Simulation summary

With r2SCAN+U, we obtain for FeSbF6 (space group R-3) a density of 4.07 g/cm³ and an energy above competing phases of 97 meV/atom.
Calculations on Hg4F9 (space group R-3m) with r²SCAN yield a magnetic moment of 0.00 μB per atom.